substitutional Mn (Si site) at the (011) twin boundary of NiSi in the MnP structure, 1.51 solute atoms per nm² by PBEsol + Landauer transport (remark: the same calculation in r2SCAN missed its lab check on pure metals' clean boundaries; the solute hardly binds there; the solute's site lies off the boundary plane; what a magnetic solute adds depends strongly on the functional; may not be converged) => RA of the spin-up channel alone 4.43 fΩ m², spin-down specific resistance 4.24 fΩ m²